{"compound": "Fe_6 on clean rutile TiO2(110)", "system": "putative global minimum, unreacted with the surface", "method": "rev-vdW-DF2", "remark": "the same calculation in r2SCAN+rVV10 missed its lab check; depends on the slab's thickness", "energy gain per atom on clustering of isolated adatoms (positive if clustering is favourable) [eV]": 0.62, "adatom detachment energy (one atom, final state an isolated adatom) [eV]": 1.19, "excess energy per atom relative to the bulk metal [eV]": 1.52, "per-atom atomisation energy of the adsorbed cluster into gas-phase atoms, leaving the clean slab [eV]": 3.51, "energy to split into supported clusters of 4 and 2 atoms [eV]": 1.66, "energy to split into supported clusters of 3 and 3 atoms [eV]": 1.78}
{"compound": "Sn_4/RuAl(110) (clean surface)", "system": "putative global minimum, unreacted with the surface", "method": "GGA-PBEsol", "remark": "the same calculation in r2SCAN+rVV10 missed its lab check", "energy gain per atom on clustering of isolated adatoms (positive if clustering is favourable) [eV]": -0.02, "adatom detachment energy (one atom, final state an isolated adatom) [eV]": 0.17, "energy to split into supported clusters of 2 and 2 atoms [eV]": 0.18}
{"compound": "supported Sb_4 cluster on bare β-phase Si3N4(0001)", "system": "putative global minimum, unreacted with the surface", "method": "rev-vdW-DF2", "remark": "the same calculation in r2SCAN+rVV10 missed its lab check; the surface is metastable, as it has a lower form", "energy gain per atom on clustering of isolated adatoms (positive if clustering is favourable) [eV]": 0.92, "per-atom atomisation energy of the adsorbed cluster into gas-phase atoms, leaving the clean slab [eV]": 4.05, "energy to split into supported clusters of 2 and 2 atoms [eV]": 0.73}
{"compound": "Mg_2 adsorbed on F-covered α-cristobalite SiO2(101) (4.9 F/nm²)", "system": "putative global minimum, unreacted with the surface", "method": "HSE06+D3(BJ)//r2SCAN+rVV10", "remark": "the same calculation in r2SCAN+rVV10 missed its lab check", "energy gain per atom on clustering of isolated adatoms (positive if clustering is favourable) [eV]": 0.06, "adatom detachment energy (one atom, final state an isolated adatom) [eV]": 0.12, "per-atom atomisation energy of the adsorbed cluster into gas-phase atoms, leaving the clean slab [eV]": 0.33}